Computed values

SrFeNO2 (P4/mmm), at 2.5 GPa by GGA-PBEsol -> volume change -1.496 %
WMoP2Br2 (No. 187), at 2 GPa by PBE+D3(BJ) -> volume change -2.530 %
Ti-Ga compound Ti2Ga (No. 194), at 2.5 GPa by LDA -> volume change -1.687 %
strontium manganese silicide (SrMnSi2) (No. 139), at 8 GPa by GGA-PBE -> volume change -10.86 %